Simulation summary

Crystal	Symmetry	Method	Result
Cr3CoP4	Pm	r²SCAN	average Bader volume of Cr 9.6 Å3; average Bader volume of Co 10.2 Å3; average Bader volume of P 16.5 Å3
orthorhombic zinc monoantimonide	Pbca	r²SCAN+rVV10	average Bader volume of Zn 17.6 Å3; average Bader volume of Sb 32.8 Å3